electron-induced dipolar dissociation of gaseous TiF3(OH) into TiF3⁺ and OH⁻
functional: ωB97M-V//ωB97X-D3(BJ)
remark: not checked against measurements
minimum energy thermochemically required for the reaction at 0 K: 12.19 eV

TaO⁻ formation through loss of neutral NH2 in DEA to gaseous TaO(NH2)
functional: PBE0-D3(BJ)//ωB97X-D3(BJ)
remark: not checked against measurements
minimum energy thermochemically required for the reaction at 0 K: 3.17 eV